Simulation summary

Formula, Case, Functional, Sb-N distance (breaking bond) [Å], Sb-N Mayer bond order (breaking bond), H-Si distance (breaking bond) [Å], H-Si Mayer bond order (breaking bond), Sb-Si distance (forming bond) [Å], Sb-Si Mayer bond order (forming bond)
saddle point on the gas-phase silylation path Sb(N(CH3)2)3 + SiH4 → Sb(N(CH3)2)2(SiH3) + HN(CH3)2, singlet path, ωB97X-D3(BJ), 2.14, 0.67, 1.96, 0.63, 3.50, 0.14